Si DB with three O nearest neighbours near the Si(001)/SiO2 interface (model #2), 2.6 Å into the amorphous SiO2 from interface 1, total charge 0, reaction: Si• + H2O → Si-OH + H | r2SCAN+rVV10 + transition-state theory with a kT/h prefactor (remark: one path at one site in one model; the bonds that change differ from those named; the products have a lower arrangement; not checked against measurements) | decadic logarithm of the ZPVE-corrected rate constant of the reverse reaction in s⁻¹ at 125 °C 2.3 | decadic logarithm of the ZPVE-corrected rate constant of the reverse reaction in s⁻¹ at 400 °C 6.8